First-principles data

Task: estimate the DFT-HSE06 result for Fe2B2O5 (space group P-1).
Answer: magnitude of the largest Fe magnetic moment within atomic spheres 3.44 Bohr magnetons

Task: estimate the DFT-HSE06 result for TlCuScCl6 (space group C2).
Answer: magnitude of the largest Cu magnetic moment within atomic spheres 0.66 Bohr magnetons

Q: What does DFT-HSE06 give for Mg<sub>14</sub>CrVO<sub>16</sub> (space group P4/mmm, tetragonal)?
A: The magnitude of the largest Cr magnetic moment within atomic spheres is 3.18 Bohr magnetons and the magnitude of the largest V magnetic moment within atomic spheres is 2.18 Bohr magnetons.

Q: What does DFT-HSE06 give for Li<sub>2</sub>WSi<sub>2</sub>O<sub>7</sub> (space group P-1, triclinic)?
A: The magnitude of the largest W magnetic moment within atomic spheres is 0.91 Bohr magnetons.

Task: estimate the DFT-HSE06 result for SrCa<sub>2</sub>VF<sub>8</sub> (space group P2/m, monoclinic).
Answer: magnitude of the largest V magnetic moment within atomic spheres 2.33 Bohr magnetons

Q: What does DFT-HSE06 give for Cs2Li3FeO4 (space group Ibam)?
A: The magnitude of the largest Fe magnetic moment within atomic spheres is 3.74 Bohr magnetons and the magnitude of the largest O magnetic moment within atomic spheres is 0.19 Bohr magnetons.

Task: estimate the DFT-HSE06 result for barium hexafluororhodate(IV) (BaRhF<sub>6</sub>) (space group R-3, rhombohedral).
Answer: magnitude of the largest Rh magnetic moment within atomic spheres 0.63 Bohr magnetons

Q: What does DFT-HSE06 give for NaLi<sub>3</sub>CrSbO<sub>6</sub> (space group C2, monoclinic)?
A: The magnitude of the largest Cr magnetic moment within atomic spheres is 2.46 Bohr magnetons.

Task: estimate the DFT-HSE06 result for Rb<sub>2</sub>NaZrCl<sub>6</sub> (space group Fm-3m, cubic).
Answer: magnitude of the largest Zr magnetic moment within atomic spheres 0.56 Bohr magnetons

Task: estimate the DFT-HSE06 result for Rb<sub>3</sub>CeV<sub>2</sub>O<sub>8</sub> (space group P-3m1, trigonal).
Answer: magnitude of the largest Ce magnetic moment within atomic spheres 0.94 Bohr magnetons

Task: estimate the DFT-HSE06 result for La<sub>4</sub>AsN<sub>2</sub>Te<sub>2</sub> (space group C2/m, monoclinic).
Answer: magnitude of the largest As magnetic moment within atomic spheres 0.38 Bohr magnetons and magnitude of the largest Te magnetic moment within atomic spheres 0.10 Bohr magnetons

Task: estimate the DFT-HSE06 result for marcasite lithium superoxide (space group Pnnm, orthorhombic).
Answer: magnitude of the largest O magnetic moment within atomic spheres 0.29 Bohr magnetons

Task: estimate the DFT-HSE06 result for Co<sub>2</sub>ZrGe<sub>4</sub>O<sub>12</sub> (space group P4/nbm, tetragonal).
Answer: magnitude of the largest Co magnetic moment within atomic spheres 2.63 Bohr magnetons

Task: estimate the DFT-HSE06 result for Ba<sub>3</sub>Fe<sub>2</sub>NpO<sub>9</sub> (space group P-3m1, trigonal).
Answer: magnitude of the largest Fe magnetic moment within atomic spheres 3.93 Bohr magnetons and magnitude of the largest Np magnetic moment within atomic spheres 1.17 Bohr magnetons

Q: What does DFT-HSE06 give for NiSbAsO<sub>6</sub> (space group P-31c, trigonal)?
A: The magnitude of the largest Ni magnetic moment within atomic spheres is 1.77 Bohr magnetons.

Task: estimate the DFT-HSE06 result for BiCuTeO6 (space group P2/c).
Answer: magnitude of the largest Cu magnetic moment within atomic spheres 0.73 Bohr magnetons

Q: What does DFT-HSE06 give for Cs3Ag2HgF9 (space group P-3m1)?
A: The magnitude of the largest Ag magnetic moment within atomic spheres is 0.53 Bohr magnetons and the magnitude of the largest F magnetic moment within atomic spheres is 0.16 Bohr magnetons.

Task: estimate the DFT-HSE06 result for MgSc2VO6 (space group P1).
Answer: magnitude of the largest V magnetic moment within atomic spheres 0.76 Bohr magnetons

Task: estimate the DFT-HSE06 result for Ra<sub>2</sub>NiTaO<sub>6</sub> (space group Fm-3m, cubic).
Answer: magnitude of the largest Ni magnetic moment within atomic spheres 1.52 Bohr magnetons and magnitude of the largest O magnetic moment within atomic spheres 0.10 Bohr magnetons

Task: estimate the DFT-HSE06 result for Cr(BF<sub>4</sub>)Cl (space group C2/m, monoclinic).
Answer: magnitude of the largest Cr magnetic moment within atomic spheres 3.17 Bohr magnetons

Task: estimate the DFT-HSE06 result for Bi<sub>2</sub>NiInO<sub>6</sub> (space group Pc, monoclinic).
Answer: magnitude of the largest Ni magnetic moment within atomic spheres 1.71 Bohr magnetons and magnitude of the largest O magnetic moment within atomic spheres 0.22 Bohr magnetons

Q: What does DFT-HSE06 give for KMnCl4 (space group C2/c)?
A: The magnitude of the largest Mn magnetic moment within atomic spheres is 3.73 Bohr magnetons.

Q: What does DFT-HSE06 give for V(BF<sub>4</sub>)F (space group C2/c, monoclinic)?
A: The magnitude of the largest V magnetic moment within atomic spheres is 2.23 Bohr magnetons.

Q: What does DFT-HSE06 give for Zn<sub>2</sub>Ni<sub>11</sub>O<sub>13</sub> (space group Immm, orthorhombic)?
A: The magnitude of the largest Ni magnetic moment within atomic spheres is 1.69 Bohr magnetons.

Task: estimate the DFT-HSE06 result for Li<sub>2</sub>VO(P<sub>2</sub>O<sub>7</sub>) (space group P2<sub>1</sub>/c, monoclinic).
Answer: magnitude of the largest V magnetic moment within atomic spheres 0.73 Bohr magnetons and magnitude of the largest O magnetic moment within atomic spheres 0.11 Bohr magnetons

Task: estimate the DFT-HSE06 result for Sr<sub>8</sub>AlRh<sub>3</sub>O<sub>16</sub> (space group I-42m, tetragonal).
Answer: magnitude of the largest Rh magnetic moment within atomic spheres 0.90 Bohr magnetons and magnitude of the largest O magnetic moment within atomic spheres 0.16 Bohr magnetons

Task: estimate the DFT-HSE06 result for NiMnV2O7 (space group C2).
Answer: magnitude of the largest Mn magnetic moment within atomic spheres 4.12 Bohr magnetons and magnitude of the largest Ni magnetic moment within atomic spheres 1.72 Bohr magnetons

Task: estimate the DFT-HSE06 result for YCr<sub>4</sub>Cm<sub>3</sub>O<sub>12</sub> (space group Pm, monoclinic).
Answer: maximum magnitude of the sphere-integrated Cm moment 6.41 Bohr magnetons and magnitude of the largest Cr magnetic moment within atomic spheres 2.42 Bohr magnetons

Q: What does DFT-HSE06 give for TiOI (space group Pmmn, orthorhombic)?
A: The magnitude of the largest Ti magnetic moment within atomic spheres is 0.70 Bohr magnetons.

Q: What does DFT-HSE06 give for Cs2RuO4 (space group Pnma)?
A: The magnitude of the largest Ru magnetic moment within atomic spheres is 0.82 Bohr magnetons and the magnitude of the largest O magnetic moment within atomic spheres is 0.18 Bohr magnetons.

Q: What does DFT-HSE06 give for Lu2NiGeO6 (space group R-3)?
A: The magnitude of the largest Ni magnetic moment within atomic spheres is 1.71 Bohr magnetons.

Q: What does DFT-HSE06 give for CsPdCl<sub>3</sub> (space group Pm-3m, cubic)?
A: The magnitude of the largest Pd magnetic moment within atomic spheres is 1.03 Bohr magnetons.